Calculated properties

trigonal TaPbS3Te (No. 156), external pressure of 0.5 GPa; PBE+D3(BJ); density of states within about 0.2 eV of the Fermi energy 0.495 states/eV per atom
face-centered cubic Ag; DFT (PBEsol); density of states within about 0.2 eV of the Fermi energy 0.263 states/eV per atom; ⟨vF⟩ 14.19 10⁵ m/s; Hill shear modulus 35.09 GPa; Young's modulus (Voigt–Reuss–Hill average) 95.93 GPa; C11 145.0 GPa; C12 107.8 GPa [experiment: shear modulus = 28 GPa (fcc), Young's modulus = 83 GPa (polycrystal, annealed, commercial purity), C11 = 129.8 GPa (fcc, single crystal, 100 K), C12 = 89.4 GPa (single crystal)]
MnFeCo (I4mm), -1% uniaxial strain along [110]; DFT (PBEsol) (remark: doubtful); density of states within about 0.2 eV of the Fermi energy 1.384 states/eV per atom; ⟨vF⟩ 2.768 10⁵ m/s; spin polarisation in the vicinity of the Fermi level -22.57 %; largest local spin magnetic moment μ_spin 1.449 μB; energy difference ΔE with respect to the unstrained lattice 0.652 meV/atom; uniaxial stress (+ tensile, − compressive) -2.265 GPa
hexagonal NdIr3B2 (No. 191); r2SCAN meta-GGA; density of states within about 0.2 eV of the Fermi energy 0.177 states/eV per atom; spin polarisation in the vicinity of the Fermi level 25.78 %; largest local spin magnetic moment μ_spin 2.921 μB
simple cubic Bi (No. 221); WC; density of states within about 0.2 eV of the Fermi energy 0.545 states/eV per atom
tetragonal VO2 (No. 141); r2SCAN meta-GGA; density of states within about 0.2 eV of the Fermi energy 0.576 states/eV per atom; spin polarisation in the vicinity of the Fermi level 100 %; largest local spin magnetic moment μ_spin 1.143 μB
HfWO4 (Cmmm), -2% uniaxial strain along [001]; DFT (PBEsol); density of states within about 0.2 eV of the Fermi energy 0.678 states/eV per atom
monoclinic Ni2PI (No. 8); DFT (PBEsol); density of states within about 0.2 eV of the Fermi energy 0.663 states/eV per atom